{"formula": "dissociative electron attachment to gas-phase SiF2Br yielding F⁻ and SiFBr", "xc": "B2GP-PLYP-D3(BJ)//ωB97X-D3(BJ)", "remark": "not checked against measurements", "thermochemical onset at 0 K [eV]": 1.26}
{"formula": "6-atom tungsten cluster supported on bare β-Si3N4(0001)", "xc": "r2SCAN+rVV10", "remark": "the surface is metastable, as it has a lower form; this method missed its lab check; reactions weren't searched for, so a lower one may exist", "ΔE (surface-bond-breaking vs lowest-energy intact configuration) [eV]": -0.22}
{"formula": "rock salt AlN with In on 16.7% of the cation sites", "case": "stress-free, one quasi-random Al40In8N48 cell", "xc": "r2SCAN+rVV10", "average Bader charge of Al [e]": 2.53, "average Bader charge of In [e]": 1.74, "average Bader charge of N [e]": -2.40}
{"formula": "amorphous In-Ga-Zn oxide (In:Ga:Zn = 1:2:1)", "case": "In atom (neighbours O at 2.10, 2.13, 2.13, 2.20, 2.26 and 2.34 Å; nearest metal Zn at 3.07 Å; 4.94 Å from the defect) at an O vacancy (charge +1; the missing O was bonded to 1 In and 2 Zn; nearest metals Zn at 1.8 Å, In at 1.8 Å, Zn at 1.9 Å, Ga at 3.5 Å and Ga at 3.7 Å)", "xc": "LAK on r2SCAN geometries", "remark": "a learned potential made the glass; this form is never the stable one in HSE06", "site-projected s spin magnetisation (PAW sphere) [electrons]": 0.002, "atomic p spin population (PAW sphere) [electrons]": 0.001, "d contribution to the atomic spin moment inside the PAW sphere [electrons]": 0.000}